Calculated properties

Task: estimate the r2SCAN result for orthorhombic HoScNb2C4 (Imma) (remark: 4f levels left out).
Answer: calculated band gap 0.00 eV